the aqueous oxidation of the Si-H bond of Si(GeH3)(SiH3)(OH)-H (a cluster model of SiGe) by HO2⁻ (3 further explicit waters, etchant at 1 mol/L, multistep oxidation) was studied in ωB97M-V/SMD//B3LYP-D4 (remark: this method missed its lab check), where its gas-phase electronic term ΔE‡_gas of the Gibbs energy of activation at 25 °C equals 32.7 kJ mol⁻¹, its contribution of implicit solvation to the free energy of activation at 25 °C equals 28.4 kJ mol⁻¹, its zero-point energy contribution to the Gibbs free energy of activation at 25 °C equals -3.8 kJ mol⁻¹, its thermal enthalpy correction to ΔG‡ (excluding ZPE) at 25 °C equals -3.1 kJ mol⁻¹ and its entropic component of the activation free energy (−TΔS, 25 °C) equals 9.6 kJ mol⁻¹.
Within ωB97M-V/SMD//B3LYP-D4, the aqueous cleavage of the Sb-O bond of Sb(OH)2-OSb(OH)2 (a cluster model of the native oxide of a III-V compound of Sb) by acid hydrolysis with H3O⁺ (3 further explicit waters, etchant at 1 mol/L, associative path) (remark: this method missed its lab check; probably too high, as the hydronium must stay beside the bond) is found to have a gas-phase electronic term ΔE‡_gas of the Gibbs energy of activation at 25 °C of -85.8 kJ mol⁻¹, a contribution of implicit solvation to the free energy of activation at 25 °C of 47.3 kJ mol⁻¹, a zero-point energy contribution to the Gibbs free energy of activation at 25 °C of 3.4 kJ mol⁻¹, a thermal enthalpy correction to ΔG‡ (excluding ZPE) at 25 °C of -5.1 kJ mol⁻¹ and an entropic component of the activation free energy (−TΔS, 25 °C) of 66.5 kJ mol⁻¹.